Simulation summary

NbSi₂ (Cmcm) / PBEsol+DMFT / largest long-lived d-shell local moment in the paramagnetic state: 0.078 Bohr magnetons / largest unscreened (instantaneous) d-shell local moment: 1.706 Bohr magnetons / quasi-particle mass in units of the bare band mass: 1.059
Ti₃In₂ (R3̄m) / PBEsol+DMFT / largest long-lived d-shell local moment in the paramagnetic state: 0.496 Bohr magnetons / largest unscreened (instantaneous) d-shell local moment: 1.721 Bohr magnetons / quasi-particle mass in units of the bare band mass: 1.441